First-principles data

We ran scalar-relativistic r²SCAN on an isolated pair of neutral Cu and Tc atoms (lowest electronic state found) and found that its highest occupied molecular orbital energy at a separation of 2.2 Å is -4.06 eV.
We ran scalar-relativistic r²SCAN on the La–Ir pair (neutral atoms, isolated) (putative electronic ground state) and found that its highest occupied molecular orbital energy at a separation of 0.9 Å is -3.13 eV, its highest occupied molecular orbital energy at a separation of 1 Å is -3.40 eV, its highest occupied molecular orbital energy at a separation of 1.1 Å is -3.34 eV, its highest occupied molecular orbital energy at a separation of 1.2 Å is -3.24 eV, its highest occupied molecular orbital energy at a separation of 1.3 Å is -3.17 eV and its highest occupied molecular orbital energy at a separation of 1.4 Å is -3.13 eV.
We ran scalar-relativistic r²SCAN on an isolated pair of neutral Ni and Sr atoms (lowest electronic state found) and found that its highest occupied molecular orbital energy at a separation of 0.6 Å is -2.90 eV, its highest occupied molecular orbital energy at a separation of 0.7 Å is -3.32 eV, its highest occupied molecular orbital energy at a separation of 0.8 Å is -3.49 eV, its highest occupied molecular orbital energy at a separation of 0.9 Å is -3.55 eV, its highest occupied molecular orbital energy at a separation of 1 Å is -3.52 eV and its highest occupied molecular orbital energy at a separation of 1.1 Å is -3.46 eV.
We ran scalar-relativistic r²SCAN on the Ca–Kr pair (neutral atoms, isolated) (putative electronic ground state) and found that its highest occupied molecular orbital energy at a separation of 0.6 Å is -5.33 eV, its highest occupied molecular orbital energy at a separation of 0.7 Å is -4.26 eV, its highest occupied molecular orbital energy at a separation of 0.8 Å is -2.82 eV, its highest occupied molecular orbital energy at a separation of 0.9 Å is -1.86 eV, its highest occupied molecular orbital energy at a separation of 1 Å is -3.02 eV and its highest occupied molecular orbital energy at a separation of 1.1 Å is -2.75 eV.
We ran scalar-relativistic r²SCAN on the Cr–I pair (neutral atoms, isolated) (putative electronic ground state) and found that its highest occupied molecular orbital energy at a separation of 2.2 Å is -4.82 eV.
We ran scalar-relativistic r²SCAN on the Ba–La pair (neutral atoms, isolated) (putative electronic ground state) and found that its highest occupied molecular orbital energy at a separation of 0.35 Å is -3.34 eV, its highest occupied molecular orbital energy at a separation of 0.4 Å is -2.88 eV, its highest occupied molecular orbital energy at a separation of 0.45 Å is -2.52 eV, its highest occupied molecular orbital energy at a separation of 0.5 Å is -2.18 eV, its highest occupied molecular orbital energy at a separation of 0.6 Å is -2.39 eV and its highest occupied molecular orbital energy at a separation of 0.7 Å is -2.45 eV.
When the N–Ne pair (neutral atoms, isolated) (putative electronic ground state) is calculated with scalar-relativistic r²SCAN, the highest occupied molecular orbital energy at a separation of 0.07 Å is -7.67 eV, the highest occupied molecular orbital energy at a separation of 0.1 Å is -7.33 eV, the highest occupied molecular orbital energy at a separation of 0.125 Å is -7.22 eV, the highest occupied molecular orbital energy at a separation of 0.15 Å is -7.17 eV, the highest occupied molecular orbital energy at a separation of 0.2 Å is -7.06 eV and the highest occupied molecular orbital energy at a separation of 0.25 Å is -5.46 eV.
We ran scalar-relativistic r²SCAN on the In–Ir pair (neutral atoms, isolated) (putative electronic ground state) and found that its highest occupied molecular orbital energy at a separation of 1.5 Å is -4.80 eV, its highest occupied molecular orbital energy at a separation of 1.6 Å is -4.63 eV, its highest occupied molecular orbital energy at a separation of 1.8 Å is -4.90 eV, its highest occupied molecular orbital energy at a separation of 2 Å is -4.69 eV, its highest occupied molecular orbital energy at a separation of 2.2 Å is -4.52 eV and its highest occupied molecular orbital energy at a separation of 2.4 Å is -4.80 eV.
We ran scalar-relativistic r²SCAN on an isolated pair of neutral V and Cr atoms (lowest electronic state found) and found that its highest occupied molecular orbital energy at a separation of 1.1 Å is -3.15 eV, its highest occupied molecular orbital energy at a separation of 1.2 Å is -3.23 eV, its highest occupied molecular orbital energy at a separation of 1.3 Å is -3.38 eV, its highest occupied molecular orbital energy at a separation of 1.4 Å is -3.46 eV, its highest occupied molecular orbital energy at a separation of 1.5 Å is -3.77 eV and its highest occupied molecular orbital energy at a separation of 1.6 Å is -4.13 eV.
We ran scalar-relativistic r²SCAN on the Mg–Ba pair (neutral atoms, isolated) (putative electronic ground state) and found that its highest occupied molecular orbital energy at a separation of 3 Å is -2.88 eV, its highest occupied molecular orbital energy at a separation of 3.25 Å is -2.70 eV and its highest occupied molecular orbital energy at a separation of 3.5 Å is -2.93 eV.
When the Ge–Pd pair (neutral atoms, isolated) (putative electronic ground state) is calculated with scalar-relativistic r²SCAN, the highest occupied molecular orbital energy at a separation of 0.3 Å is -3.04 eV, the highest occupied molecular orbital energy at a separation of 0.35 Å is -5.80 eV, the highest occupied molecular orbital energy at a separation of 0.4 Å is -6.50 eV, the highest occupied molecular orbital energy at a separation of 0.45 Å is -6.07 eV, the highest occupied molecular orbital energy at a separation of 0.5 Å is -5.30 eV and the highest occupied molecular orbital energy at a separation of 0.6 Å is -4.73 eV.
When an isolated pair of neutral Te and Os atoms (lowest electronic state found) is calculated with scalar-relativistic r²SCAN, the highest occupied molecular orbital energy at a separation of 1.5 Å is -4.93 eV, the highest occupied molecular orbital energy at a separation of 1.6 Å is -4.46 eV, the highest occupied molecular orbital energy at a separation of 1.8 Å is -4.45 eV, the highest occupied molecular orbital energy at a separation of 2 Å is -4.74 eV and the highest occupied molecular orbital energy at a separation of 2.2 Å is -5.11 eV.
When an isolated pair of neutral Ca and Hf atoms (lowest electronic state found) is calculated with scalar-relativistic r²SCAN, the highest occupied molecular orbital energy at a separation of 0.7 Å is -4.75 eV, the highest occupied molecular orbital energy at a separation of 0.8 Å is -4.81 eV, the highest occupied molecular orbital energy at a separation of 0.9 Å is -4.33 eV, the highest occupied molecular orbital energy at a separation of 1 Å is -4.30 eV, the highest occupied molecular orbital energy at a separation of 1.1 Å is -3.77 eV and the highest occupied molecular orbital energy at a separation of 1.2 Å is -3.85 eV.
When the P–Y pair (neutral atoms, isolated) (putative electronic ground state) is calculated with scalar-relativistic r²SCAN, the highest occupied molecular orbital energy at a separation of 0.2 Å is -5.69 eV, the highest occupied molecular orbital energy at a separation of 0.25 Å is -6.93 eV, the highest occupied molecular orbital energy at a separation of 0.3 Å is -5.97 eV, the highest occupied molecular orbital energy at a separation of 0.35 Å is -5.00 eV, the highest occupied molecular orbital energy at a separation of 0.4 Å is -4.30 eV and the highest occupied molecular orbital energy at a separation of 0.45 Å is -3.63 eV.
We ran scalar-relativistic r²SCAN on an isolated pair of neutral B and Ti atoms (lowest electronic state found) and found that its highest occupied molecular orbital energy at a separation of 1.4 Å is -3.90 eV, its highest occupied molecular orbital energy at a separation of 1.5 Å is -3.83 eV and its highest occupied molecular orbital energy at a separation of 1.6 Å is -3.90 eV.
We ran scalar-relativistic r²SCAN on an isolated pair of neutral Fe and Ag atoms (lowest electronic state found) and found that its highest occupied molecular orbital energy at a separation of 0.7 Å is -4.38 eV, its highest occupied molecular orbital energy at a separation of 0.8 Å is -4.44 eV, its highest occupied molecular orbital energy at a separation of 0.9 Å is -4.59 eV, its highest occupied molecular orbital energy at a separation of 1 Å is -4.68 eV, its highest occupied molecular orbital energy at a separation of 1.1 Å is -4.38 eV and its highest occupied molecular orbital energy at a separation of 1.2 Å is -4.09 eV.
We ran scalar-relativistic r²SCAN on the S–Nb pair (neutral atoms, isolated) (putative electronic ground state) and found that its highest occupied molecular orbital energy at a separation of 0.5 Å is -3.27 eV, its highest occupied molecular orbital energy at a separation of 0.6 Å is -3.36 eV, its highest occupied molecular orbital energy at a separation of 0.7 Å is -2.90 eV, its highest occupied molecular orbital energy at a separation of 0.8 Å is -3.07 eV, its highest occupied molecular orbital energy at a separation of 0.9 Å is -3.36 eV and its highest occupied molecular orbital energy at a separation of 1 Å is -3.23 eV.
When an isolated pair of neutral Sn and Hg atoms (lowest electronic state found) is calculated with scalar-relativistic r²SCAN, the highest occupied molecular orbital energy at a separation of 1.5 Å is -5.45 eV, the highest occupied molecular orbital energy at a separation of 1.6 Å is -5.25 eV, the highest occupied molecular orbital energy at a separation of 1.8 Å is -4.97 eV, the highest occupied molecular orbital energy at a separation of 2 Å is -4.78 eV, the highest occupied molecular orbital energy at a separation of 2.2 Å is -4.63 eV and the highest occupied molecular orbital energy at a separation of 2.4 Å is -4.51 eV.
When the Cr–Se pair (neutral atoms, isolated) (putative electronic ground state) is calculated with scalar-relativistic r²SCAN, the highest occupied molecular orbital energy at a separation of 2 Å is -4.54 eV.
We ran scalar-relativistic r²SCAN on an isolated pair of neutral B and Cd atoms (lowest electronic state found) and found that its highest occupied molecular orbital energy at a separation of 0.9 Å is -5.19 eV, its highest occupied molecular orbital energy at a separation of 1 Å is -5.24 eV, its highest occupied molecular orbital energy at a separation of 1.1 Å is -5.26 eV, its highest occupied molecular orbital energy at a separation of 1.2 Å is -5.24 eV, its highest occupied molecular orbital energy at a separation of 1.3 Å is -5.19 eV and its highest occupied molecular orbital energy at a separation of 1.4 Å is -5.10 eV.
We ran scalar-relativistic r²SCAN on the Rb–Cs pair (neutral atoms, isolated) (putative electronic ground state) and found that its highest occupied molecular orbital energy at a separation of 2.4 Å is -2.58 eV, its highest occupied molecular orbital energy at a separation of 2.6 Å is -2.58 eV, its highest occupied molecular orbital energy at a separation of 2.8 Å is -2.57 eV, its highest occupied molecular orbital energy at a separation of 3 Å is -2.56 eV, its highest occupied molecular orbital energy at a separation of 3.25 Å is -2.54 eV and its highest occupied molecular orbital energy at a separation of 3.5 Å is -2.49 eV.
When the Ne–Mg pair (neutral atoms, isolated) (putative electronic ground state) is calculated with scalar-relativistic r²SCAN, the highest occupied molecular orbital energy at a separation of 1.4 Å is -4.12 eV, the highest occupied molecular orbital energy at a separation of 1.5 Å is -4.13 eV, the highest occupied molecular orbital energy at a separation of 1.6 Å is -4.16 eV, the highest occupied molecular orbital energy at a separation of 1.8 Å is -4.23 eV, the highest occupied molecular orbital energy at a separation of 2 Å is -4.32 eV and the highest occupied molecular orbital energy at a separation of 2.2 Å is -4.43 eV.
When the Br–Tl pair (neutral atoms, isolated) (putative electronic ground state) is calculated with scalar-relativistic r²SCAN, the highest occupied molecular orbital energy at a separation of 0.35 Å is -4.55 eV, the highest occupied molecular orbital energy at a separation of 0.4 Å is -3.79 eV, the highest occupied molecular orbital energy at a separation of 0.45 Å is -3.37 eV, the highest occupied molecular orbital energy at a separation of 0.5 Å is -2.38 eV, the highest occupied molecular orbital energy at a separation of 0.6 Å is -2.77 eV and the highest occupied molecular orbital energy at a separation of 0.7 Å is -2.11 eV.
We ran scalar-relativistic r²SCAN on the Ar–Mn pair (neutral atoms, isolated) (putative electronic ground state) and found that its highest occupied molecular orbital energy at a separation of 0.5 Å is -3.93 eV, its highest occupied molecular orbital energy at a separation of 0.6 Å is -4.60 eV, its highest occupied molecular orbital energy at a separation of 0.7 Å is -5.57 eV, its highest occupied molecular orbital energy at a separation of 0.8 Å is -5.00 eV, its highest occupied molecular orbital energy at a separation of 0.9 Å is -4.58 eV and its highest occupied molecular orbital energy at a separation of 1 Å is -4.58 eV.